Calculated properties

formula; case; method; remark; quadrupole coupling eQVzz/h of ¹⁷O [MHz]; field-gradient asymmetry η
baddeleyite (ZrO2); complex of a vacant oxygen site and a titanium substitutional on zirconium, charge -1, spin 1/2, on the O site with 3 Zr at a mean 2.09 Å, about C1 symmetry, nucleus: O with 3 Zr at 2.12 to 2.26 Å and 1 Ti at 2.18 Å, 2.18 Å from the atom with the most spin; HSE06; the sign means little, as η is near 1; 0.77; 0.97